Calculated properties

| compound | functional | remark | result |
|---|---|---|---|
| Fm-3m Li2O(111) on P-3m1 CaCd2Sb2(0001) | r²SCAN+rVV10 | - | interfacial work of separation 0.517 J/m^2; shortest interfacial contact distance 2.35 Å; interface dipole (ID) -1.63 eV |
| Pd(001) on LaAlO3(11−20) (rhombohedral perovskite structure) | r²SCAN+rVV10 | this method failed a lab check: a work of adhesion's change between two substrates | interfacial work of separation 1.37 J/m^2; work of adhesion (limited to the metal's work of cohesion) 1.37 J/m^2; wetting angle 110 degrees |